{"formula": "model 2 of the a-SiO₂/a-InGaZnO₄ interface with a nearby oxygen vacancy", "case": "distance to interface 2 = 5.5 Å, in a-InGaZnO₄, nearest neighbors 3 × Ga, 1 × In", "xc": "HSE06", "remark": "one site in one model; shallow levels aren't counted; a lower structure may be missing", "stable charge state across the a-InGaZnO₄ band gap [e]": 2}
{"formula": "near-interface Ga_Al in an a-Al₂O₃/a-InGaZnO₄ stack", "case": "a-Al₂O₃ side, 5.1 Å from interface 1, site with 5 O nearest neighbors", "xc": "r²SCAN", "remark": "one site in one model; shallow levels aren't counted", "stable charge state across the a-InGaZnO₄ band gap [e]": 0.00}
{"formula": "oxygen-vacancy–hydrogen complex near the interface of an amorphous HfO₂ film on amorphous InGaZnO₄", "case": "1.1 Å deep in a-HfO₂, measured from interface 1", "xc": "HSE06", "remark": "one site in one model; shallow levels aren't counted; the passivant doesn't stay bonded at the defect; a nearby site is lower; a lower state of another sort isn't counted; includes a wider rearrangement of the stack", "stable charge state across the a-InGaZnO₄ band gap [e]": 3}